DFT results

Formula, Symmetry, Method, Calculated band gap [eV], lab value
Mg2HfZrN4, "R-3m, #166", DD-r²SCANH with spin-orbit coupling, 2.28, -
silicon diselenide, "Ibam, #72", HSE06, 2.92, SiSe2 (phase not stated): band gap = 2.4 eV
Co2Ni9, Cmcm, r2SCAN, 0.00, -
D022 vanadium trialuminide, -, r2SCAN, 0.00, -
AgAuSc2O4, "P2/c, #13", HSE06, 3.31, -
Ti3Te2O12, "R-3, #148", HSE06, 4.63, -
MnIn23As8Se23Br, Cm, HSE06, 0.93, -
lead pyrotantalate, "Ima2, #46", HSE06, 3.63, -
Mo3S7Br4, "R-3m, #166", r²SCAN+D4, 2.23, -
K2Mo3S13, "P31m, #157", vdW-DF3-opt2, 1.22, -
Ni3MnO6, "R3, #146", HSE06, 2.44, -
Hg4Zr11N10, "P-3m1, #164", r2SCAN, 0.00, -
Cu19O10, "P2/m, #10", r²SCAN+U+rVV10, 0.57, -
Pd4InAl, "Pmc21, #26", r²SCAN+rVV10, 0.00, -
GaSiCN, "P3m1, #156", G0W0 with spin-orbit coupling, 4.39, -
arsenic dioxide, "Pna21, #33", HSE06, 3.56, -